Simulation summary

amorphous In-Ga-Zn oxide (In:Ga:Zn = 1:4:1), O atom (bonded to 2 In, 1 Ga and 1 Zn at 1.86 to 2.34 Å), defect-free, quenched sample 4; LAK on r²SCAN geometries (remark: such values missed their lab check; a learned potential made the glass); quadrupole coupling C_Q of ¹⁷O: -3.10 MHz
amorphous Ga-Zn oxide (Ga:Zn = 2:1), O atom (bonded to 1 Ga and 2 Zn at 1.82 to 1.98 Å), defect-free, quenched sample 3; r²SCAN with semicore states (remark: such values missed their lab check; a learned potential made the glass); quadrupole coupling C_Q of ¹⁷O: 4.81 MHz
amorphous indium zinc oxide with an atomic In:Zn ratio of 1:3, O atom (bonded to 2 In and 2 Zn; 2.71 Å from the defect) at an O vacancy holding two H (charge +2; as one H on metal and a hydroxyl; the missing O was bonded to 3 In and 1 Zn; nearest metals Zn at 1.7 Å, In at 2.0 Å, In at 2.6 Å, In at 3.0 Å and In at 3.6 Å); HSE06 on r²SCAN geometries (remark: such values missed their lab check; a learned potential made the glass); quadrupole coupling C_Q of ¹⁷O: -3.27 MHz
amorphous oxide with a metal composition of In:Ga:Zn = 3:1:1, O atom (bonded to 2 In and 2 Zn; 2.22 Å from the defect) at interstitial H (charge -1; as H on metal; nearest metals Zn at 1.7 Å, In at 1.8 Å, Zn at 2.8 Å, Ga at 3.1 Å and In at 3.2 Å); LAK on r²SCAN geometries (remark: such values missed their lab check; a learned potential made the glass; usually not the lowest form at this charge); quadrupole coupling C_Q of ¹⁷O: 2.89 MHz
amorphous In-Zn oxide (In:Zn = 1:1), O atom (bonded to 3 In and 1 Zn; 3.84 Å from the defect) at interstitial H (charge -1; as a hydroxyl; nearest metals Zn at 2.5 Å, Zn at 2.5 Å, In at 2.6 Å, In at 2.9 Å and In at 3.1 Å); r2SCAN (remark: such values missed their lab check; a learned potential made the glass; it may ionize in a larger cell; metals trap two of the electrons, and in HSE06 such forms are almost never as stable as charge +1; includes a lasting rearrangement of the glass; the sign means little, as η is near 1); quadrupole coupling C_Q of ¹⁷O: 1.98 MHz; field-gradient asymmetry η: 0.94
amorphous gallium zinc oxide with an atomic Ga:Zn ratio of 5:1, O atom (bonded to 3 Ga and 1 Zn at 1.88 to 2.35 Å), pristine, quenched model 7; r²SCAN with semicore states (remark: such values missed their lab check; a learned potential made the glass); quadrupole coupling C_Q of ¹⁷O: 4.23 MHz
amorphous gallium zinc oxide with an atomic Ga:Zn ratio of 1:2, O atom (of a hydroxyl; neighbours Ga at 1.94 Å (which has 3 O), Zn at 2.10 Å (4 O), Zn at 2.12 Å (4 O); H at 0.981 Å; 0.98 Å from the defect) at interstitial H (charge -1; as a hydroxyl; nearest metals Zn at 2.4 Å, Zn at 2.5 Å, Ga at 2.6 Å, Zn at 2.7 Å and Ga at 3.2 Å); LAK on r²SCAN geometries (remark: such values missed their lab check; a learned potential made the glass; the structure isn't a minimum in HSE06; metals trap two of the electrons, and in HSE06 such forms are almost never as stable as charge +1; includes a lasting rearrangement of the glass); quadrupole coupling C_Q of ¹⁷O: -5.99 MHz; field-gradient asymmetry η: 0.47
amorphous indium gallium oxide with an atomic In:Ga ratio of 1:5, O atom (bonded to 2 In and 2 Ga at 1.96 to 2.31 Å), pristine, quenched model 7; r²SCAN with semicore states (remark: such values missed their lab check; a learned potential made the glass); quadrupole coupling C_Q of ¹⁷O: 3.26 MHz
amorphous oxide with a metal composition of In:Ga:Zn = 4:2:3, O atom (bonded to 1 In, 1 Ga and 1 Zn; 2.50 Å from the defect) at an O vacancy with one H 2.2 Å away (charge -1; as H on metal; the missing O was bonded to 2 In and 2 Ga; the metals nearest to the vacant site are In at 1.5 Å, Zn at 1.7 Å, In at 2.3 Å, Ga at 2.8 Å and Ga at 3.7 Å); r2SCAN (remark: such values missed their lab check; a learned potential made the glass; metals trap two of the electrons, and in HSE06 such forms are almost never as stable as charge +1); quadrupole coupling C_Q of ¹⁷O: 6.03 MHz; field-gradient asymmetry η: 0.09
amorphous oxide with a metal composition of In:Ga:Zn = 2:1:2, O atom (bonded to 3 In and 1 Zn; 3.32 Å from the defect) at interstitial H (charge -1; as a hydroxyl; nearest metals In at 2.6 Å, Zn at 2.6 Å, Zn at 2.6 Å, In at 2.7 Å and In at 2.8 Å); r2SCAN (remark: such values missed their lab check; a learned potential made the glass; it may ionize in a larger cell; metals trap two of the electrons, and in HSE06 such forms are almost never as stable as charge +1); quadrupole coupling C_Q of ¹⁷O: 1.67 MHz; field-gradient asymmetry η: 0.26
amorphous oxide with a metal composition of In:Ga:Zn = 1:1:2, O atom (bonded to 1 In and 2 Ga; to 1 In, 2 Ga and 1 Zn without the defect; 1.79 Å from the defect) at interstitial H (charge +1; as a hydroxyl; nearest metals Zn at 2.3 Å, Zn at 2.4 Å, Ga at 2.8 Å, Zn at 3.1 Å and Ga at 3.2 Å); HSE06 on r²SCAN geometries (remark: such values missed their lab check; a learned potential made the glass; the sign means little, as η is near 1); quadrupole coupling C_Q of ¹⁷O: -2.87 MHz
amorphous indium zinc oxide with an atomic In:Zn ratio of 5:1, O atom (bonded to 4 In; 3.31 Å from the defect) at an O vacancy holding two H (charge +2; as one H on metal and a hydroxyl; the missing O was bonded to 3 In; nearest metals In at 2.0 Å, In at 2.1 Å, In at 2.3 Å, Zn at 3.4 Å and In at 3.6 Å); r2SCAN (remark: such values missed their lab check; a learned potential made the glass); quadrupole coupling C_Q of ¹⁷O: 3.00 MHz; field-gradient asymmetry η: 0.67
amorphous indium zinc oxide with an atomic In:Zn ratio of 1:2, O atom (bonded to 1 In and 3 Zn; 2.90 Å from the defect) at interstitial H (charge -1; as H on metal; nearest metals Zn at 1.8 Å, In at 2.0 Å, In at 2.1 Å, Zn at 2.9 Å and Zn at 2.9 Å); LAK on r²SCAN geometries (remark: such values missed their lab check; a learned potential made the glass; usually not the lowest form at this charge; includes a lasting rearrangement of the glass; the sign means little, as η is near 1); quadrupole coupling C_Q of ¹⁷O: 1.90 MHz
amorphous oxide with a metal composition of In:Ga:Zn = 1:2:1, O atom (bonded to 3 Ga; 3.06 Å from the defect) at an O vacancy holding one H (charge -1; as H on metal; the missing O was bonded to 1 In and 2 Ga; nearest metals Ga at 1.7 Å, Ga at 2.1 Å, Ga at 2.5 Å, In at 3.2 Å and In at 3.4 Å); r2SCAN (remark: such values missed their lab check; a learned potential made the glass; metals trap two of the electrons, and in HSE06 such forms are almost never as stable as charge +1; includes a lasting rearrangement of the glass); quadrupole coupling C_Q of ¹⁷O: 5.91 MHz; field-gradient asymmetry η: 0.83
amorphous indium gallium oxide with an atomic In:Ga ratio of 2:1, O atom (bonded to 2 In and 1 Ga at 1.87 to 2.08 Å), pristine, quenched model 4; LAK on r²SCAN geometries (remark: such values missed their lab check; a learned potential made the glass); quadrupole coupling C_Q of ¹⁷O: 4.55 MHz
amorphous indium gallium oxide with an atomic In:Ga ratio of 1:2, O atom (bonded to 1 In and 2 Ga; 2.65 Å from the defect) at interstitial H (charge +1; as a hydroxyl; nearest metals Ga at 2.2 Å, Ga at 2.4 Å, Ga at 2.7 Å, Ga at 2.7 Å and Ga at 2.8 Å); LAK on r²SCAN geometries (remark: such values missed their lab check; a learned potential made the glass; includes a lasting rearrangement of the glass); quadrupole coupling C_Q of ¹⁷O: 5.39 MHz
amorphous oxide with a metal composition of In:Ga:Zn = 1:3:2, O atom (bonded to 1 In, 1 Ga and 2 Zn; 3.59 Å from the defect) at interstitial H (charge -1; as a hydroxyl; nearest metals Zn at 2.4 Å, Ga at 2.4 Å, In at 2.7 Å, Zn at 2.8 Å and Zn at 2.8 Å); HSE06 on r²SCAN geometries (remark: such values missed their lab check; a learned potential made the glass; metals trap two of the electrons, and in HSE06 such forms are almost never as stable as charge +1); quadrupole coupling C_Q of ¹⁷O: -3.00 MHz
amorphous In-Zn oxide (In:Zn = 2:1), O atom (bonded to 3 In and 1 Zn at 2.09 to 2.28 Å), defect-free, quenched sample 7; r²SCAN with semicore states (remark: such values missed their lab check; a learned potential made the glass); quadrupole coupling C_Q of ¹⁷O: 2.11 MHz
amorphous In-Ga-Zn oxide (In:Ga:Zn = 3:2:1), O atom (bonded to 1 In and 2 Ga at 1.86 to 2.27 Å), defect-free, quenched sample 8; LAK on r²SCAN geometries (remark: such values missed their lab check; a learned potential made the glass); quadrupole coupling C_Q of ¹⁷O: 4.97 MHz
amorphous Ga$_{2}$O$_{3}$, O atom (bonded to 3 Ga at 1.85 to 1.95 Å) (the 4th highest in coupling of 4 such), pristine, quenched model 7; r²SCAN with semicore states (remark: such values missed their lab check; a learned potential made the glass); quadrupole coupling C_Q of ¹⁷O: 5.29 MHz
amorphous In-Ga-Zn oxide (In:Ga:Zn = 2:3:1), O atom (bonded to 2 In and 2 Ga; 2.44 Å from the defect) at an O vacancy holding one H (charge +1; as H on metal; the missing O was bonded to 2 In and 2 Ga; nearest metals Ga at 1.9 Å, Ga at 2.4 Å, In at 2.4 Å, In at 2.8 Å and In at 3.4 Å); HSE06 on r²SCAN geometries (remark: such values missed their lab check; a learned potential made the glass); quadrupole coupling C_Q of ¹⁷O: 3.42 MHz
amorphous InGaZnO$_{4}$, O atom (bonded to 1 In, 1 Ga and 2 Zn; 2.96 Å from the defect) at an O vacancy holding one H (charge -1; as H on metal; the missing O was bonded to 1 In and 2 Ga; nearest metals Ga at 1.7 Å, Ga at 1.8 Å, In at 2.4 Å, Zn at 2.8 Å and Zn at 3.2 Å); LAK on r²SCAN geometries (remark: such values missed their lab check; a learned potential made the glass; metals trap two of the electrons, and in HSE06 such forms are almost never as stable as charge +1); quadrupole coupling C_Q of ¹⁷O: -1.88 MHz
amorphous In-Ga-Zn oxide (In:Ga:Zn = 1:3:6), O atom (bonded to 1 In, 1 Ga and 2 Zn at 1.86 to 2.21 Å), defect-free, quenched sample 6; LAK on r²SCAN geometries (remark: such values missed their lab check; a learned potential made the glass); quadrupole coupling C_Q of ¹⁷O: 1.44 MHz
amorphous oxide with a metal composition of In:Ga:Zn = 5:1:3, O atom (bonded to 1 Ga and 3 Zn; 3.90 Å from the defect) at an O vacancy (charge 0; the missing O was bonded to 2 In, 1 Ga and 1 Zn; nearest metals In at 1.7 Å, In at 1.9 Å, Zn at 2.6 Å, Ga at 3.2 Å and Ga at 3.3 Å); r2SCAN (remark: such values missed their lab check; a learned potential made the glass); quadrupole coupling C_Q of ¹⁷O: 3.29 MHz; field-gradient asymmetry η: 0.52